Calculated properties

NiSi2 in Fm-3m
functional: DFT-PBE
remark: doubtful
density of states within about 0.4 eV of the Fermi level: 0.334 states/eV per atom